Simulation summary

TiN(100) (clean surface), reaction MoCl5 → MoCl4* + Cl* at a full inhibitor layer of methanesulfonic acid (bound by MeSO3H → CH3SO3* + ½ H2; 5.6 per nm²), 1.78 nm² cell by optB88-vdW//r2SCAN+rVV10 (remark: not checked against measurements; from a constrained structure, not a true saddle) → transition-state energy (relative to the separated reactants) 3.41 eV, shift of the transition-state energy by the inhibitor (inhibited less uninhibited surface, each at its best site) 8.48 eV
α-cristobalite SiO2(101) with 4.9 NH2 per nm², tricarbonyl(trimethylenemethane)ruthenium adsorbed, 1.63 nm² cell by HSE06-D3(BJ)//r2SCAN+rVV10 (remark: not checked against measurements; the slab has a lower form; the surface is metastable, as it has a lower form) → molecular adsorption energy (negative if bound) -0.61 eV
clean Ru(0001), AlCl3 adsorbed on a full inhibitor layer of (dimethylamino)trimethylsilane (bound by SiMe3(NMe2) → SiC5H14N* + ½ H2; 1.9 per nm²), 1.57 nm² cell by transition-state theory on r2SCAN+rVV10 (remark: not checked against measurements; the inhibitors move aside, over an unknown barrier; with estimated vibrations) → log10 of the prefactor of molecular desorption in s⁻¹ (250 °C) 17.1
non-crystalline HfO2 with 6.7 surface OH groups per square nanometer, reaction HfCl4 → HfCl3* + Cl* at a full inhibitor layer of pinacolborane (bound by HBpin + H* → BC6H12O2* + H2; 3.3 per nm²), 1.19 nm² cell, gas at 10 Pa by transition-state theory on rev-vdW-DF2//r2SCAN+rVV10 (remark: not checked against measurements; from a constrained structure, not a true saddle; one patch of a glass that a learned potential made; the top may be a constrained point on the way into the layer; with estimated vibrations) → log10 of the rate constant of the reaction from the adsorbed state in s⁻¹ (250 °C) -21.1
non-crystalline Si3N4 with 4.3 surface NH2 and 4.3 surface NH per square nanometer, reaction N-H* + Ir(MeCp)(chd) → N-Ir(MeCp)(chd·H)* (Ir(MeCp)(chd) = (1,3-cyclohexadiene)(methylcyclopentadienyl)iridium), 1.16 nm² cell, gas at 10 Pa by transition-state theory on HSE06-D3(BJ)//r2SCAN+rVV10 (remark: r2SCAN+rVV10 missed its lab check on sticking probabilities; its edge-sharing tetrahedra may be unusually reactive; one patch of a glass that a learned potential made; the product can fall back, so it assumes a further step that takes 1 s; the saddle may be that of another motion; the slab has a lower form; with estimated vibrations) → log10 of the net rate per site in s⁻¹, ignoring competing reactions (150 °C) -16.0, log10 of the net rate per site in s⁻¹, ignoring competing reactions (250 °C) -15.2, log10 of the net rate per site in s⁻¹, ignoring competing reactions (350 °C) -15.2, log10 of the net rate per site in s⁻¹, ignoring competing reactions (450 °C) -15.2
clean W(110), reaction Hf(NMe2)4 → C8H23HfN4* + H* (by C-H scission; Hf(NMe2)4 = tetrakis(dimethylamido)hafnium) at a full inhibitor layer of pentanenitrile (bound by BuCN → C5H8N* + ½ H2; 2.7 per nm²), less one molecule per cell,, 1.48 nm² cell, gas at 10 Pa by transition-state theory on r2SCAN+rVV10 (remark: not checked against measurements; an unconfirmed saddle; other bonds change too; with estimated vibrations) → log10 of the reverse rate constant in s⁻¹ (250 °C) -1.4
bare Pt(111), MoO2Cl2 adsorbed on a full inhibitor layer of butanal (bound by butanal → C4H7O* + ½ H2; 5.4 per nm²), less one molecule per cell,, 1.67 nm² cell, gas at 10 Pa by transition-state theory on rev-vdW-DF2//r2SCAN+rVV10 (remark: not checked against measurements; it binds more strongly between the inhibitors; rates may be too high at low temperature; the reference layer relaxed to a lower form; with estimated vibrations) → log10 of the equilibrium fractional coverage by the intact molecule, ignoring reactions (400 °C) -11.5
clean Co(0001), reaction Co(CO)3(NO) → Co(CO)2(NO)* + CO*, 0.84 nm² cell by r2SCAN+rVV10 (remark: this method missed its lab check on barriers) → activation barrier (from the adsorbed state) 0.09 eV, transition-state energy (relative to the separated reactants) -2.58 eV
clean p(2×2)-reconstructed Ge(100) surface with asymmetric dimers, (tert-butyl)phosphine adsorbed, 1.28 nm² cell by transition-state theory on HSE06-D3(BJ)//r2SCAN+rVV10 (remark: not checked against measurements) → Arrhenius activation energy of molecular desorption (250 °C) 1.58 eV, log10 of the rate constant of molecular desorption in s⁻¹ (150 °C) -1.7, log10 of the rate constant of molecular desorption in s⁻¹ (250 °C) 1.9, log10 of the rate constant of molecular desorption in s⁻¹ (350 °C) 4.3, log10 of the rate constant of molecular desorption in s⁻¹ (450 °C) 6.1
clean Cu(110), RuO4 adsorbed, 1.08 nm² cell, gas at 10 Pa by transition-state theory on rev-vdW-DF2//r2SCAN+rVV10 (remark: this method missed its lab check on desorption) → log10 of the equilibrium fractional coverage by the intact molecule, ignoring reactions (250 °C) 0.0
clean amorphous Al2O3, tricarbonyl(trimethylenemethane)ruthenium adsorbed on a full inhibitor layer of (dimethylamino)trimethylsilane (bound by SiMe3(NMe2) → SiC4H12N* + CH3*; 0.9 per nm²), 1.11 nm² cell by transition-state theory on ωB97M-V//r2SCAN+rVV10 (remark: not checked against measurements; one patch of a glass that a learned potential made; with estimated vibrations) → Arrhenius activation energy of molecular desorption (250 °C) 0.85 eV, log10 of the rate constant of molecular desorption in s⁻¹ (150 °C) 7.5, log10 of the rate constant of molecular desorption in s⁻¹ (250 °C) 9.4, log10 of the rate constant of molecular desorption in s⁻¹ (350 °C) 10.7
AlN(0001), with NH2 on three in four of the top Al atoms and NH3 on the rest, carrying the product of Ru(PhEt)(Et-chd) → Ru(PhEt)* + Et-chd, reaction Ru(PhEt)* + H2 → Ru(H2)* + PhEt (with the co-reactant's H-H bond parted), 1.00 nm² cell, gas at 10 Pa by transition-state theory on HSE06-D3(BJ)//r2SCAN+rVV10 (remark: not checked against measurements; a higher saddle may lie on the way; a lower path may exist; includes a rearrangement of the surface; the polar slab has an unscreened field; the precursor's own reaction is doubtful) → Arrhenius activation energy of the reaction from the adsorbed state (250 °C) 0.82 eV, log10 of the rate constant of the reaction from the adsorbed state in s⁻¹ (250 °C) 3.6